Simulation summary

Li-Hf-Ti compound LiHf2Ti (P4/mmm, tetragonal) / HSE / second-order elastic constant C13 41.75 GPa / second-order elastic constant C33 67.59 GPa / second-order elastic constant C44 46.22 GPa / Poisson's ratio (Voigt–Reuss–Hill average) 0.204 / speed of sound (longitudinal, polycrystalline) 3.753 km s⁻¹ / isotropic aggregate V_S 2.288 km s⁻¹